DFT results

GW (G₀W₀@r²SCAN) gives Ge_{Pb} (site 4 of 4) in Pb4SnS3Se2 (Imm2) (1 in 12) (remark: doubtful: the cells may differ in a second way, such as a distortion that only some of them made, so their differences needn't come from the stated change) a calculated largest gap near E_F of 0.452 eV and a calculated E_gap (HOMO-LUMO) of 0.452 eV.
DFT (PBEsol) gives Pt3Ag2 (R-3m) an average volume per atom of 15 Å3/atom.
HSE12s gives the (101) surface plane of Ca5Au4In (P4/mmm) (10.5 Å film) (remark: doubtful: it includes the strain energy of another functional's geometry) a specific surface energy of 0.8 J/m².
DFT (LDA) gives V_{Sc}^× (next to 1 Au, 3 S and 2 Se) in Sc4AuSeS2 (P2/m) (32-atom cell) a D(E) averaged from about 0.4 eV below to about 0.4 eV above E_F of 0.582 states/eV per atom.
hybrid DFT (HSE06) gives the (010) surface plane of Y2CrMnO6 (P2_1/c) (8.5 Å film) (remark: not the ground state) an E_vac − E_CBM of 3.2 eV.
DFT (r2SCAN) predicts that B_{C} in HgCoC4N4Se4 (I-4) (25% B) has a net spin magnetisation per cell of 4 Bohr magnetons and a largest on-site spin moment of 2.631 Bohr magnetons.
MN15-L predicts that ordered Cu2Zn0.5Cd0.5O4 (F-43m) has a largest on-site spin moment of 0.935 Bohr magnetons.
MACE-MPA-0 (machine-learned potential) predicts that La2YScO6 (R3) has a ΔE_f of -3.6 eV atom⁻¹.
DFT (r2SCAN) predicts that the (101) surface plane of Nb3IrPt2 (P4/mmm) (5.5 Å film) has a mean distance to the closest neighbouring atom of 2.685 Å, a distance between the top and bottom atomic planes of the slab of 4.523 Å and a closest atom–atom distance of 2.653 Å.
mBEEF predicts that Au_{Cu} in CaNi3CuB (P6/mmm) (1 in 6) (remark: doubtful: it includes the strain energy of another functional's geometry) has a ΔE_sub of -0.7 eV.
AM05 gives a free-standing 2D crystal of Pt3S2TeSe3 (remark: doubtful: it includes the strain energy of another functional's geometry) an alloy formation energy referenced to the corresponding Pt3S2Se4 and Pt3S2Te4 sheets of 4.707 meV atom⁻¹.
DFT (PBEsol) predicts that the (010) surface plane of RbO3 (P2_1/c) (8.5 Å film) has a mean distance to the closest neighbouring atom of 1.713 Å, a distance between the top and bottom atomic planes of the slab of 6.819 Å and a closest atom–atom distance of 1.318 Å.